formula & case & theory & remark & one-third of the trace of the ¹⁷O hyperfine tensor [MHz] & ¹⁷O hyperfine coupling A$_{xx}$ (smallest-magnitude principal value) [MHz] & ¹⁷O hyperfine principal value (intermediate in magnitude) [MHz] & ¹⁷O hyperfine principal value (largest in magnitude) [MHz] \\
\hline
amorphous Ga-Zn mixed oxide with a molar Ga-to-Zn ratio of 1:1 & O atom (neighbours Ga at 1.90 Å (which has 3 O), Zn at 1.99 Å (4 O), Zn at 2.04 Å (4 O), Zn at 2.13 Å (4 O); 3.44 Å from the defect) at an O vacancy (charge +1; the missing O was bonded to 1 Ga and 3 Zn; nearest metals Ga at 1.9 Å, Zn at 2.5 Å, Zn at 2.6 Å, Zn at 2.7 Å and Ga at 3.6 Å) & LAK on r2SCAN geometries & not checked against measurements; a learned potential made the glass; this form is never the stable one in HSE06 & -78.0 & -66.0 & -66.0 & -103 \\
amorphous 2:1:2 indium-gallium-zinc oxide & O atom (neighbours Ga at 1.87 Å (which has 3 O), Zn at 2.06 Å (4 O), In at 2.17 Å (5 O), Zn at 2.24 Å (4 O); 3.23 Å from the defect) at an O vacancy (charge +1; the missing O was bonded to 2 Ga and 1 Zn; nearest metals Ga at 1.6 Å, Zn at 2.2 Å, Ga at 2.7 Å, Zn at 2.9 Å and Ga at 3.4 Å) & LAK on r2SCAN geometries & not checked against measurements; a learned potential made the glass; this form is never the stable one in HSE06 & -29.8 & -20.1 & -20.2 & -49.2 \\
amorphous Ga-Zn mixed oxide with a molar Ga-to-Zn ratio of 5:1 & O atom (neighbours Ga at 1.84 Å (which has 4 O), Ga at 1.89 Å (3 O), Ga at 1.91 Å (5 O); 3.19 Å from the defect) at an O vacancy (charge +1; the missing O was bonded to 1 Ga and 2 Zn; nearest metals Ga at 1.9 Å, Zn at 2.3 Å, Zn at 2.5 Å, Ga at 3.3 Å and Ga at 3.5 Å) & r²SCAN & not checked against measurements; a learned potential made the glass; this form is never the stable one in HSE06 & -61.2 & -52.1 & -52.4 & -79.0 \\
amorphous 1:3:2 indium-gallium-zinc oxide & O atom (neighbours Ga at 1.82 Å (which has 3 O), In at 2.08 Å (5 O), In at 2.14 Å (6 O); 3.2 Å from the defect) at an O vacancy holding one H (charge 0; as H on metal; the missing O was bonded to 1 In, 1 Ga and 1 Zn; nearest metals Zn at 1.8 Å, Ga at 1.8 Å, In at 2.5 Å, Ga at 3.1 Å and Zn at 3.2 Å) & r²SCAN & not checked against measurements; a learned potential made the glass; this form is never the stable one in HSE06 & -46.1 & -36.7 & -37.0 & -64.7 \\